1. Cs2TlCuF6 (Fm-3m, cubic): DFT-r2SCAN D_calc 5.86 g/cc, formation energy ΔE_cp relative to the most competing phases 26 meV per atom, E_coh per atom 3.64 eV/atom